First-principles data

| Crystal | Theory | Result |
|---|---|---|
| Sb$_{2}$Se$_{3}$ (100) (Pnma) with a SiS$_{2}$ (010) (Ibam) overlayer | r2SCAN+rVV10 | work of separation 0.18 J/m²; shortest distance across 3.51 Å; interface dipole -0.08 eV |
| Ti$_{2}$Pd$_{3}$ on top of AlGaAs$_{2}$ (001) | DFT (r2SCAN) | interface energy 0.57 J/m² |